Task: estimate the PBE0-D3(BJ) result for the gas-phase reaction Sr(OEt)2 → Sr(OEt) + OEt.
Answer: r(Sr-O), leaving ligand, reactant geometry 2.152 Å, total WMBO to the leaving ligand 0.33, relaxed stretching force constant of the bond being broken 199 N/m, Bader fragment charge of the leaving ligand before dissociation -0.82 e and non-ZPE-corrected dissociation energy to fragments in their unrelaxed geometries 372 kJ/mol

Task: estimate the PBE0-D3(BJ) result for the gas-phase reaction Sr(dmae)2 → Sr(dmae) + dmae (dmae: 2-dimethylaminoethoxo).
Answer: r(Sr-O), leaving ligand, reactant geometry 2.246 Å, r(Sr-N), leaving ligand, reactant geometry 2.700 Å, total WMBO to the leaving ligand 0.36, Bader fragment charge of the leaving ligand before dissociation -0.80 e and non-ZPE-corrected dissociation energy to fragments in their unrelaxed geometries 446 kJ/mol